Computed values

* a-AlO0.75N0.5: r2SCAN+rVV10 (remark: a learned potential made the glass) average Born effective charge of Al 2.66 e, average Born effective charge of N -2.29 e, average Born effective charge of O -2.01 e
* amorphous Sn69In24Al7 oxide: r2SCAN+rVV10 (remark: a learned potential made the glass) average Born effective charge of Al 2.98 e, average Born effective charge of In 3.36 e, average Born effective charge of O -2.07 e, average Born effective charge of Sn 4.07 e
* amorphous 85.7SiO2·14.3B2O3: r2SCAN+rVV10 (remark: a learned potential made the glass; the cells have voids) average Born effective charge of B 2.24 e, average Born effective charge of O -1.59 e, average Born effective charge of Si 3.22 e
* a-Si9Se91: r2SCAN+rVV10 (remark: a learned potential made the glass) average Born effective charge of Se -0.23 e, average Born effective charge of Si 2.33 e